Simulation summary

With BEEF-vdW on rev-vdW-DF2 geometries, we obtain for an ordered monolayer of the thiol C18H38S (R-SH → RS* + ½ H2, R = octadecyl) on bare Cu(100) surface (molecules packed at 5.26 per nm², 2 to a cell) (remark: not checked against measurements) a work function Φ of the uncoated substrate of 4.74 eV.